Simulation summary

orthorhombic PbSn₃Te₄ (Cmmm)
functional: r2SCAN + spin-orbit coupling
remark: The undoped crystal's own electrons and holes change the coefficient by 10 μV/K or more up to 10¹⁸ per cm³ at 300 K, up to 10¹⁹ at 600 K and up to 10²⁰ at 900 K, and the second set's often at heavier doping and lower temperature too. Those values hang on the gap, and on giving electrons and holes the same relaxation time. r2SCAN usually makes a gap too narrow. HSE06 gives these bands a gap of 0.05 eV
thermopower S (undoped, a direction, 300 K): 30 uV/K
thermopower S (undoped, a direction, 600 K): 48 uV/K
thermopower S (undoped, a direction, 900 K): 68 uV/K
intrinsic Seebeck coefficient along the b axis at 300 K: 35 uV/K
intrinsic Seebeck coefficient along the b axis at 600 K: 49 uV/K
intrinsic Seebeck coefficient along the b axis at 900 K: 66 uV/K

Cd2Sn2Sb3P (C2)
functional: HSE06 + spin-orbit coupling
Seebeck coefficient along the maximum-conductivity direction at zero doping and T = 300 K: -271 uV/K
Seebeck coefficient along the maximum-conductivity direction at zero doping and T = 600 K: -149 uV/K
Seebeck coefficient along the maximum-conductivity direction at zero doping and T = 900 K: -105 uV/K
undoped Seebeck coefficient along the second-best conducting direction at 300 K: -371 uV/K
undoped Seebeck coefficient along the second-best conducting direction at 600 K: -181 uV/K
undoped Seebeck coefficient along the second-best conducting direction at 900 K: -132 uV/K

ZrTiSe4 (P2/m)
functional: r2SCAN + spin-orbit coupling
remark: The undoped crystal's own electrons and holes change the coefficient by 10 μV/K or more up to 10¹⁹ per cm³ at 300 K, up to 10²⁰ at 600 K and up to 10²⁰ at 900 K, and the second set's often at heavier doping and lower temperature too. Those values hang on the overlap, and on giving electrons and holes the same relaxation time. r2SCAN can close a real gap. HSE06 gives these bands a gap of 0.23 eV
Seebeck coeff. (intrinsic, 3rd most conductive direction, 300 K): 71 uV/K
Seebeck coeff. (intrinsic, 3rd most conductive direction, 600 K): 129 uV/K
Seebeck coeff. (intrinsic, 3rd most conductive direction, 900 K): 140 uV/K

triclinic Bi₄MgO₈ (P1̄)
functional: r2SCAN + spin-orbit coupling
remark: The undoped crystal's own electrons and holes change the coefficient by 10 μV/K or more up to 10¹⁹ per cm³ at 900 K, and the second set's often at heavier doping and lower temperature too. Those values hang on the gap, and on giving electrons and holes the same relaxation time. r2SCAN usually makes a gap too narrow. HSE06 gives these bands a gap of 1.68 eV
600 K thermoelectric power (TEP) without doping: -439 uV/K
900 K thermoelectric power (TEP) without doping: -311 uV/K